one Mo atom adsorbed on the Au(111) slab with an applied equibiaxial tensile strain of 3%
functional: r2SCAN+rVV10
remark: functionals disagree on its spin
E(hcp) − E(fcc): 0.016 eV